Computed values

[r²SCAN on r²SCAN+rVV10 geometries] amorphous SiO2 with a surface OH density of 4.1 nm⁻², surface O atom (bonded to Si, and to Ge of the adsorbate; 0.3 Å below the adsorbate-free surface's top heavy atom; one of 2 alike) beside the adsorbed product of the step O-H* + O-GeH3* → (O)2GeH2* + H2 (earlier: Ge2H6 binds at O-H and loses GeH3 as GeH4; GeH3 = germyl), adsorbed at an areal density of 0.69/nm² (remark: one small patch, and a learned potential made the glass; the surface is metastable, as it has a lower form; the product may have lower forms): Bader charge of O (ground state) = -1.46 e, Bader charge of O (with the core hole, counting its charge) = -0.82 e, range of the initial-state O 1s shifts over the like atoms (highest less lowest) = 0.17 eV
[DFT-r2SCAN] bixbyite Y2O3, Ca-Si pair (Ca_Y–Si_Y), net charge 0, at the Y lattice position having 6 O atoms 2.25 to 2.33 Å away: Bader charge of O (one atom 3.6 Å from the defect's centre) = -1.60 e, Bader charge of O (one atom 3.8 Å from the defect's centre) = -1.42 e, Bader charge of O (one atom 4.0 Å from the defect's centre) = -1.47 e, Bader charge of Y (one atom 4.0 Å from the defect's centre) = 2.20 e, Bader charge of O (one atom 4.2 Å from the defect's centre) = -1.46 e, Bader charge of Y (one atom 4.6 Å from the defect's centre) = 2.19 e
[r²SCAN on r²SCAN+rVV10 geometries] hydroxylated (0001) surface of hexagonal La2O3 with 10.0 OH groups per nm², surface O atom (bonded to H and 3 La; donating an H bond to O; 0.8 Å below the adsorbate-free surface's top heavy atom) beside reacted HCOOH (split into CHO2 (on La) and H (on O)), adsorbed at an areal density of 0.83/nm² (remark: one of several forms of this termination; the surface is metastable, as it has a lower form; other products may be lower; a little less sure, as it converged slowly): Bader charge of O (with the core hole, counting its charge) = -0.88 e
[DFT-r2SCAN] baddeleyite (ZrO2), Nb-O pair (Nb_Zr–O_i), charge state -1: Bader charge of O (one atom 1.0 Å from the defect's centre) = -1.21 e, Bader charge of O (one atom 1.9 Å from the defect's centre) = -1.20 e, Bader charge of O (one atom 2.0 Å from the defect's centre) = -1.23 e, Bader charge of O (one atom 2.1 Å from the defect's centre) = -1.32 e, Bader charge of O (one atom 2.4 Å from the defect's centre) = -1.33 e, Bader charge of O (one atom 2.5 Å from the defect's centre) = -1.23 e
[r²SCAN on r²SCAN+rVV10 geometries] fluorinated ZnO(10-10) surface of wurtzite, 11.9 F per nm², O atom (bonded to Ru; one of 3 alike) of intact adsorbed RuO4, adsorbed at an areal density of 0.75/nm² (remark: the surface is metastable, as it has a lower form; less sure, as electrons probably drifted into a level that the hole pulls down): Bader charge of O (with the core hole, counting its charge) = -0.36 e, adsorbate's gain of Bader electrons with the core hole (which overstates the charge transfer) = 0.63
[r²SCAN on r²SCAN+rVV10 geometries] hydroxylated monoclinic HfO2(-111), with 2.3 terminal OH and 2.3 bridging OH per nm², surface O atom (bonded to Hf, and to Sb of the adsorbate; accepting an H bond from O; level with the adsorbate-free surface's top heavy atom) beside the adsorbed product of the step O-H* + Sb(NMe2)3 → O-Sb(NMe2)2* + HNMe2, coverage 0.76 per nm² (remark: the product may have lower forms): Bader charge of O (ground state) = -1.26 e
[DFT-r2SCAN] rhombohedral AlLaO3 (space group R-3c, #167), Ni substitutional on Al (Ni_Al), charge +1, atom: O with 1 Ni at 1.88 Å, 1 Al at 1.98 Å and 4 La at 2.50 to 2.90 Å, 1.9 Å from the defect: Bader charge of O (ground state) = -1.29 e, change in the Bader charge of O (from the perfect crystal) = 0.27 e
[r²SCAN on r²SCAN+rVV10 geometries] chlorine-passivated α-Al2O3(0001), 5.1 terminal Cl + 5.1 bridging OH per nm², O atom (in C9H21O3Ti; bonded to C and Ti, and to Al of the surface; one of 2 alike) of the adsorbed product of the step O-H* + Ti(OiPr)4 → O-Ti(OiPr)3* + iPrOH, adsorbed at an areal density of 0.73/nm² (remark: the product may have lower forms): Bader charge of O (ground state) = -1.26 e, Bader charge of O (with the core hole, counting its charge) = -0.77 e, adsorbate's gain of Bader electrons with the core hole (which overstates the charge transfer) = 0.22, range of the initial-state O 1s shifts over the like atoms (highest less lowest) = 0.14 eV
[DFT-r2SCAN] cubic Sc2O3 (space group Ia-3), Al on Sc's site next to a vacancy of O, charge +2, on the Sc site with 6 O at 2.08 to 2.16 Å: Bader charge of O (one atom 3.2 Å from the defect's centre) = -1.40 e, Bader charge of Sc (one atom 3.2 Å from the defect's centre) = 2.01 e, Bader charge of O (one atom 3.3 Å from the defect's centre) = -1.40 e, Bader charge of Sc (one atom 3.5 Å from the defect's centre) = 2.08 e, Bader charge of Sc (mean over 2 atoms 3.6 Å from the defect's centre) = 2.08 e, Bader charge of O (mean over 2 atoms 4.4 Å from the defect's centre) = -1.37 e
[r²SCAN on r²SCAN+rVV10 geometries] dimerized Si(100) (2×1) with a monolayer of H, one on each dimer atom, O atom (bonded to H, and to Si of the surface) of intact adsorbed OH, adsorbed at an areal density of 0.85/nm² (remark: a bond of the surface opens): Bader charge of O (ground state) = -1.46 e, Bader charge of O (with the core hole, counting its charge) = -0.88 e, adsorbate's gain of Bader electrons with the core hole (which overstates the charge transfer) = 0.23
[DFT-r2SCAN] tetragonal TiSrO3, Re substitutional on Ti (Re_Ti), charge state +3: Bader charge of O (mean over 6 atoms 1.9 Å from the defect's centre) = -1.16 e, Bader charge of Sr (mean over 8 atoms 3.5 Å from the defect's centre) = 1.64 e, Bader charge of Ti (one atom 4.0 Å from the defect's centre) = 2.29 e, Bader charge of O (mean over 2 atoms 4.3 Å from the defect's centre) = -1.29 e, Bader charge of Ti (one atom 5.5 Å from the defect's centre) = 2.31 e